* LuPdAl [P-62m]: linear response in r²SCAN electron-phonon coupling λ 0.45